Computed values

compound	space group	system	method	remark	ordinary Hall coefficient for B ∥ a and ωcτ ≪ 1 at 295 K (RH < 0 for electrons) [×10⁻¹⁰ m³/C]	low-field ordinary Hall coeff. (295 K, B ∥ c, n-type negative) [×10⁻¹⁰ m³/C]	ordinary Hall coefficient R0 in the weak-field limit at 295 K, averaged over directions (negative for electron-like carriers) [×10⁻¹⁰ m³/C]
D022 VNi₃	I4/mmm	r2SCAN-relaxed structure	r2SCAN + Boltzmann transport with a constant mean free path	this method missed its lab check; a component's sign depends on the scattering that is assumed	0.971	-0.310	0.544